DFT results

Formula	Symmetry	Case	Method	Remark	Result
molybdenum	Im-3m	random substitution of molybdenum by sulfur, concentration of 3.0 per 100 host sites, no thermal vibrations, isotropic average	PBEsol + Kubo-Greenwood	-	ρ_res 27.0 uOhm cm; residual resistivity per unit defect concentration 9.0 μΩ cm per % of sites
an N dangling bond (backed by three Ga) with added F near the interface of SiO2 on the polar faces of GaN	-	1.1 Å into the GaN from interface 2, the N face, (000-1), of GaN against SiO2	TASK	one site in one model; a metastable level in HSE06; a lower structure may be missing; the passivant doesn't stay bonded at the defect; the defect moves or rebonds away from this site; the same calculation in HSE06 missed its lab check	trap energy ET − EV for the 0/-1 transition, with respect to the GaN valence band 1.77 eV; trap energy ET − EV for the -1/-2 transition, with respect to the GaN valence band 1.77 eV
Mn on the Al site at the Σ11 (113)[1-10] symmetric tilt grain boundary in L1_2 Al3Sc	-	most favorable segregation site, 1 solute per 1.11 nm²	DFT-r2SCAN	-	nearest Al neighbour distance from the Mn solute 2.81 Å; nearest Sc neighbour distance from the Mn solute 2.93 Å; net Bader charge of the Mn solute -0.32 e; Hirshfeld magnetic moment of the Mn solute 3.78 Bohr magnetons; Voronoi cell volume of the Mn solute 18.0 Å³
otherwise bare InAs(110)	-	reaction C2H5* → H* + C2H4(g) (β-hydride elimination; the group's β H atom goes to a surface As atom that is three or more bonds from its site) at two bonded surface atoms (In-C2H5 and bare As), 1.57 nm² simulation cell	RPBE//r2SCAN+rVV10	not checked against measurements	desorption energy of the gaseous product -0.10 eV